{"formula": "EuTiO₃", "sg": "Pm3̄m", "case": "+1% biaxial strain in the (001) plane", "xc": "SevenNet-l3i5 (machine-learned potential)", "E(ε) − E(0) [meV per atom]": 2.530, "average in-plane stress (σxx + σyy)/2 (tensile > 0) [GPa]": 3.264}
{"formula": "tetragonal rutile SnO₂", "case": "+0.75% uniaxial strain along [100]", "xc": "PBEsol", "E(ε) − E(0) [meV per atom]": 0.218, "σ (uniaxial, tension positive) [GPa]": 0.819}
{"formula": "Ga₂BAs₃", "sg": "P3m1", "case": "-1% biaxial strain in the (0001) plane", "xc": "MACE-MPA-0 (machine-learned potential)", "E(ε) − E(0) [meV per atom]": 1.910, "average in-plane stress (σxx + σyy)/2 (tensile > 0) [GPa]": -1.498}
{"formula": "NaAuC₂N₂", "sg": "R3̄", "case": "-0.5% biaxial strain in the (0001) plane", "xc": "SevenNet-l3i5 (machine-learned potential)", "E(ε) − E(0) [meV per atom]": 0.070, "average in-plane stress (σxx + σyy)/2 (tensile > 0) [GPa]": -0.122}
{"formula": "GeSe", "case": "nanosheet, +0.5% biaxial strain in its plane", "xc": "PBEsol", "E(ε) − E(0) [meV per atom]": 0.241, "average in-plane stress σ2D (+ tensile, − compressive) [N/m]": 0.338}
{"formula": "LiSbO2", "sg": "Pmma", "case": "+3% biaxial strain in the (001) plane", "xc": "PET-OMAD-S+D3(BJ) (machine-learned potential)", "remark": "doubtful: it relaxed to a cell whose proportions differ from the given one's by over 8%", "E(ε) − E(0) [meV per atom]": 9.064, "average in-plane stress (σxx + σyy)/2 (tensile > 0) [GPa]": 4.802}
{"formula": "ordered GaP₀.₅As₀.₅", "sg": "Cm", "case": "+3% uniaxial strain along [100]", "xc": "CHGNet 0.3.0+D3(BJ) (machine-learned potential)", "E(ε) − E(0) [meV per atom]": 2.168, "σ (uniaxial, tension positive) [GPa]": 1.160}
{"formula": "ZnSiN2", "sg": "P3m1", "case": "-1% uniaxial strain along [0001]", "xc": "PET-MAD-S 1.6 (machine-learned potential)", "E(ε) − E(0) [meV per atom]": 1.168, "σ (uniaxial, tension positive) [GPa]": -3.690}